underdense amorphous InGaZnO4 of density 5.53 g/cm³, Ga atom (bonded to 4 O; 3.88 Å from the defect) at an O vacancy holding two H (charge 0; as two H on metals; the missing O was bonded to 2 In and 2 Zn; nearest metals In at 2.0 Å, Zn at 2.2 Å, In at 2.3 Å, Zn at 2.5 Å and Zn at 3.5 Å) by r2SCAN (remark: not checked against measurements; a learned potential made the glass; with the core hole its sign may differ) => initial-state ΔBE(Ga 1s) vs. the Ga mean in the defect-free film 0.18 eV, defect-induced initial-state shift in the Ga 1s binding energy of the same atom 0.05 eV